0.25 ML O(fcc)/Ir(111)-(2×2), surface Ir atom (bonded to H and 9 Ir; 1.2 Å below the adsorbate-free surface's top heavy atom; one of 2 alike) beside reacted GeH4 (split into GeH2 (on Ir) and 2 × H (on Ir)), surface concentration Γ = 0.98 nm⁻² by r2SCAN+rVV10 (remark: other products may be lower) -> bond length d(Ir-H) 1.59 angstrom, shortest Ir-Ir bond distance 2.70 angstrom, longest Ir–Ir bond 2.73 angstrom